Simulation summary

According to r²SCAN, As on O's site in beta-Ga2O3 (C2/m) (on the O site with 4 Ga neighbours at a mean 2.01 Å, net spin 0 μB at charge +3 and 1 μB at charge +2, in a metastable form at charge +2) (remark: it has rearranged away from the named sites; one charge is never the lowest (negative U); this method missed its lab check) has a transition level above valence band (+3/+2) of 2.50 eV and a transition level below conduction band (+3/+2) of 0.53 eV.